DFT results

InGaZnO4 (amorphous, quench rate = 270 K/ps), O atom (bonded to 2 In and 1 Ga; 3.41 Å from the defect) at interstitial H (charge -1; as a hydroxyl; nearest metals Ga at 2.4 Å, In at 2.5 Å, Zn at 2.5 Å, In at 2.8 Å and In at 2.8 Å) | HSE06 on r²SCAN geometries (remark: such values missed their lab check; a learned potential made the glass; metals trap two of the electrons, and in HSE06 such forms are almost never as stable as charge +1; includes a lasting rearrangement of the glass) | ¹⁷O quadrupolar coupling constant C_Q 4.72 MHz